Computed values

MgTa2S6 in C2/m by PBEsol → ρ_calc 4.265 g cm⁻³, mean nearest-neighbour (NN) spacing 2.292 Å, lattice parameter a 11.91 Å, b 4.458 Å, c 8.648 Å, cell angle beta (conventional cell) 101.1 °
CuAu-ordered AlCuSe2 by r2SCAN → ρ_calc 4.782 g cm⁻³, mean nearest-neighbour (NN) spacing 2.409 Å, lattice parameter a 3.913 Å, c 5.636 Å, average Se-site bond length (4 nearest neighbors) 2.411 Å [measured: AlCuSe2 (chalcopyrite, I-42d): density = 4.7 g/cm³]
GaZnPO in Pca21 by r2SCAN → ρ_calc 4.839 g cm⁻³, mean nearest-neighbour (NN) spacing 2.060 Å, lattice parameter a 6.087 Å, b 7.009 Å, c 5.859 Å, average P-site bond length (4 nearest neighbors) 2.319 Å
MoTiRu2Si4 in Pm by r2SCAN → ρ_calc 6.945 g cm⁻³, mean nearest-neighbour (NN) spacing 2.403 Å, lattice parameter a 4.671 Å, b 3.970 Å, c 5.910 Å, cell angle beta (conventional cell) 90.77 °